[DFT (PBEsol)] In6NPSb4 (space group Pmm2), Ge substituting for Sb (site 1 of 2), 1 in 8: substitutional energy = 0.5 eV
[DFT (r2SCAN)] tetragonal Al2SSe2 (space group I41md, No. 109), Cl dopant on a S site (Cl(S)), 1 in 6: substitutional energy = 1.6 eV
[r2SCAN+D3(BJ)] BiGaTeO6 (space group P312), Ge substituting for Ga, 1 in 6: substitutional energy = 2.4 eV
[hybrid DFT (HSE06)] rhombohedral RhBO3 (space group R-3c, No. 167), Ru dopant on a Rh site (Ru(Rh)), 1 in 8 (remark: doubtful: it includes the strain energy of another functional's geometry): substitutional energy = 0.0 eV
[DFT (PBEsol)] β-SeO2 (space group Pmc21), Ir substituting for Se (site 2 of 2), 1 in 8 (remark: doubtful: it includes the strain energy of another functional's geometry): substitutional energy = 2.1 eV
[OFR2] anticotunnite Mg2Si, Ag dopant on a Mg site (Ag(Mg)) (12-fold site), 1 in 16 (remark: doubtful: it includes the strain energy of another functional's geometry): substitutional energy = 0.3 eV
[DFT (PBEsol)] rhombohedral Ti5Al2CN2 (space group R-3m, No. 166), Pb dopant on a Ti site (Pb(Ti)) (next to 6 N), 1 in 20: substitutional energy = 9.9 eV
[vdW-DF-cx] orthorhombic ScNbO4 (space group Pnc2, No. 30), Ta dopant on a Nb site (Ta(Nb)), 1 in 8 (remark: doubtful: it includes the strain energy of another functional's geometry): substitutional energy = -0.5 eV
[DFT (PBEsol)] Zr5FeSb3 (space group P63/mcm), Bi substituting for Sb, 1 in 12: substitutional energy = 0.8 eV
[PET-OMAD-S (machine-learned potential)] trigonal YScPt (space group P31m, No. 157), Hf dopant on an Y site (Hf(Y)), 1 in 9: substitutional energy = 0.5 eV
[DFT (r2SCAN)] monoclinic NbVS5 (space group P21/m, No. 11), W dopant on a vanadium site (W(V)), 1 in 4 (remark: doubtful: it includes the strain energy of another functional's geometry): substitutional energy = 0.4 eV
[DFT (r2SCAN)] tetragonal Y2IrNi3As4 (space group P-4m2, No. 115), Si dopant on an As site (Si(As)) (site 1 of 3), 1 in 16: substitutional energy = -0.2 eV